Formula & Case & Method & Remark & Result \\
\hline
Al at the (10-11)[1-210] symmetric tilt grain boundary in hcp Ru & one solute atom per 0.66 nm² & r2SCAN meta-GGA & only its sign was checked against measurements & Δ(2γ_int) per solute atom in the Rice-Wang model, solute at its most stable site on either fracture surface (negative = embrittling) -0.62 eV; segregation-induced change in ideal work of fracture per unit area, solute at its most stable site on either fracture surface -0.15 J/m2 \\
N solute at the Σ9(114)[1-10] STGB in fcc Ir & one solute per 1.25 nm² of boundary area & DFT (PBEsol) & only its sign in r2SCAN was checked against measurements; the parted cell's thin grains changed as it relaxed & Δ(2γ_int) per solute atom in the Rice-Wang model, solute at its most stable site on either fracture surface (negative = embrittling) -1.83 eV \\
S at the Σ3 (110) twist grain boundary in bcc Mo & one solute atom per 0.84 nm² & r2SCAN meta-GGA & only its sign was checked against measurements & Rice-Wang ΔW$_{sep}$ per solute, no solute migration to a better surface site after cleavage (< 0 embrittling) -2.59 eV; ΔW$_{sep}$ per unit area, no solute redistribution after cleavage -0.49 J/m2 \\
sulfur substituted for aluminum at the (112)[1-10] symmetrical tilt grain boundary in theta-CuAl$_{2}$ & one solute per 0.83 nm² of boundary area & RPBE & not checked against measurements; the fracture surfaces are metastable & Δ(2γ_int) per solute atom in the Rice-Wang model, solute at its most stable site on either fracture surface (negative = embrittling) -1.70 eV \\
Cl substituting for Si at the coincidence interface of tetragonal WSi2(110) with Si-terminated 3C-SiC(111) & interfacial solute density of one atom per 0.71 nm², 4:9 surface cells in coincidence at 0.2°, SiC side strained by -1.7% and -2.5% & DFT (PBEsol) & the same calculation in r2SCAN missed its lab check; an idealized interface, with no sites tried inside the SiC & solute-induced change in the work of separation per solute atom in the Rice-Wang model, solute on the WSi$_{2}$ side after fracture (negative = embrittling) -1.54 eV \\
Mo segregant at the Σ11 (113)[1-10] STGB in fcc Cu & one solute per 0.85 nm² of boundary area & RPBE & only its sign in r2SCAN was checked against measurements & Δ(2γ_int) per solute atom in the Rice-Wang model, solute at its most stable site on either fracture surface (negative = embrittling) -0.08 eV \\
Ag at the coincidence interface of Mo(001) with TiN(001) & one solute atom per 0.79 nm², matched at 8:9 surface cells, rotated by 45°, TiN strained by -0.7% and -0.7% & DFT (PBEsol) & the same calculation in r2SCAN missed its lab check; an idealized interface, with no sites tried inside the TiN & Rice-Wang strengthening energy per solute atom (positive = strengthening, negative = embrittling), solute remaining on the Mo surface -0.17 eV \\
Cl substituting for Al at the Σ5 (210)[001] symmetric tilt grain boundary in NiAl with the CsCl structure & one solute per 0.73 nm² of boundary area & r2SCAN meta-GGA & not checked against measurements; a lower, rearranged form isn't counted; the host has moments that may be an artifact & Δ(2γ_int) per solute atom in the Rice-Wang model, solute at its most stable site on either fracture surface (negative = embrittling) -3.26 eV; segregation-induced change in ideal work of fracture per unit area, solute at its most stable site on either fracture surface -0.71 J/m2; free surface segregation energy E$_{seg}$ (bulk NiAl substitutional reference, solute in its lowest-energy site on either fracture surface, exothermic negative) -5.35 eV \\
N in the symmetric tilt Σ3(112)/[1-10] GB of fcc Rh & one solute per 0.71 nm² of boundary area & RPBE & only its sign in r2SCAN was checked against measurements & Δ(2γ_int) per solute atom in the Rice-Wang model, solute at its most stable site on either fracture surface (negative = embrittling) -1.70 eV \\
C (Si site) at the Si-term. CoSi$_{2}$(111)/Si-term. 3C-SiC(111) coincidence interface & interfacial solute density of one atom per 1.10 nm², 9:13 surface cells in coincidence at 13.9°, SiC side strained by 1.5% and 1.5% & DFT (PBEsol) & the same calculation in r2SCAN missed its lab check; an idealized interface, with no sites tried inside the SiC & solute-induced change in the work of separation per solute atom in the Rice-Wang model, solute on the CoSi$_{2}$ side after fracture (negative = embrittling) 0.76 eV \\
W substituting for Mo at the (112)[1-10] symmetric tilt grain boundary in C11b MoSi2 & one solute atom per 0.82 nm² & DFT (PBEsol) & not checked against measurements & Δ(2γ_int) per solute atom in the Rice-Wang model, solute at its most stable site on either fracture surface (negative = embrittling) 0.05 eV \\
interstitial C at the Σ11 (113)[1-10] symmetric tilt grain boundary in L12 Al3Sc & one solute per 1.11 nm² of boundary area & RPBE & not checked against measurements & Δ(2γ_int) per solute atom in the Rice-Wang model, solute at its most stable site on either fracture surface (negative = embrittling) -0.27 eV \\
H at the Ru/TiN coincidence phase boundary, (0001) plane of Ru against the N-terminated (111) plane of TiN & interfacial solute density of one atom per 1.01 nm², 16:13 surface cells in coincidence at 13.9°, TiN side strained by 0.3% and 0.3% & DFT (PBEsol) & the same calculation in r2SCAN missed its lab check; an idealized interface, with no sites tried inside the TiN & solute-induced change in the work of separation per solute atom in the Rice-Wang model, solute on the TiN side after fracture (negative = embrittling) -1.63 eV \\
Al_W at the (211) twin boundary in C11b WSi$_{2}$ & one solute per 0.85 nm² of boundary area & r2SCAN meta-GGA & not checked against measurements & Δ(2γ_int) per solute atom in the Rice-Wang model, solute at its most stable site on either fracture surface (negative = embrittling) -2.02 eV; segregation-induced change in ideal work of fracture per unit area, solute at its most stable site on either fracture surface -0.38 J/m2; free surface segregation energy E$_{seg}$ (bulk WSi$_{2}$ substitutional reference, solute in its lowest-energy site on either fracture surface, exothermic negative) -3.57 eV \\
interfacial Si in the Rh(111)/N-TaN(0001) coincidence interface (N-terminated TaN, WC structure type) & interfacial solute density of one atom per 1.00 nm², 16:13 surface cells in coincidence at 13.9°, TaN side strained by 1.5% and 1.5% & DFT (PBEsol) & the same calculation in r2SCAN missed its lab check; an idealized interface, with no sites tried inside the TaN; the fracture surfaces are metastable & solute-induced change in the work of separation per solute atom in the Rice-Wang model, solute on the TaN side after fracture (negative = embrittling) 0.21 eV \\
NiAl(110)/WC-type TaN(0001) CSL heterointerface (Ta-terminated TaN) with interstitial H & interfacial solute density of one atom per 1.51 nm², 13:20 surface cells in coincidence at 16.1°, TaN side strained by 1.5% and -0.6% & DFT (PBEsol) & the same calculation in r2SCAN missed its lab check; an idealized interface, with no sites tried inside the TaN; the conductor would break within itself first & solute-induced change in the work of separation per solute atom in the Rice-Wang model, solute on the NiAl side after fracture (negative = embrittling) -0.27 eV \\